DFT results

As2Se3 with an amorphous structure, reaction As-Se + H2 → As-H + H-Se of one molecule with one As-Se bond, with the unreacted molecule near a typical 2.45 Å bond between the As to be attacked (3 Se neighbors) and the leaving Se (2 As neighbors, bond angle 85°) / r2SCAN+rVV10 (remark: a learned potential made the glass) / r(As_attacked–Se_leaving) 2.44 angstrom / distance of the molecule's attacking hydrogen atom from the attacked arsenic atom 3.92 angstrom / H–H separation between the attacking and transferring atoms of the molecule 0.76 angstrom / r(leaving Se···transferred H) 2.47 angstrom